{"compound": "monoclinic CaBaSi₄", "space_group": "P2/m", "system": "Y atom occupying a Ba lattice site, 1 in 4", "method": "PBE", "density of states within about 0.4 eV of the Fermi level [states/eV per atom]": 0.273}
{"compound": "Rh2O3(II)-type In₂O₃", "system": "(100) surface, 8.0 Å film", "method": "vdW-DF-C09", "ionization potential [eV]": 5.91, "measured": "In2O3 (Ia-3): ionisation energy = 8.15 eV"}
{"compound": "Cd2AsPSe6", "space_group": "R3", "method": "r2SCAN+D3(BJ)", "calculated smallest direct gap [eV]": 1.340}
{"compound": "Ga3As2Sb", "space_group": "Imm2", "system": "(010) surface, 6.2 Å film", "method": "PBEsol", "mean distance to the nearest neighbour [Å]": 2.487, "distance between the film's outermost nuclei [Å]": 4.583, "shortest distance between two atoms [Å]": 2.456}